When LaPt<sub>2</sub>Zn<sub>2</sub> (I4/mmm) is calculated with GGA-PBEsol, the density of states within about 0.4 eV of the Fermi level is 0.438 states/eV per atom.